First-principles data

ωB97M(2) with measured sublimation enthalpies and rev-vdW-DF2's formation energy of the solid run on reaction 3 [AlH(CH3)2]2(g) + 1/2 [ScCl3]2(g) → Al3Sc(s) + 3 Al(CH3)2Cl(g) + 6 CH4(g) (remark: the same calculation in ωB97M-V missed its lab check) finished: reaction enthalpy at 298 K = -1.90 eV
DFT-PBEsol run on wurtzite AlN with B on 8.33% of the cation sites, (0001) film at -3% biaxial strain, one quasi-random Al44B4N48 cell, single domain (remark: not checked against measurements) finished: piezoelectric constant e33 = 0.88 C/m², piezoelectric constant e31 = -0.78 C/m², piezoelectric constant e15 = -0.53 C/m², piezoelectric constant e31,f of a clamped film = -1.01 C/m²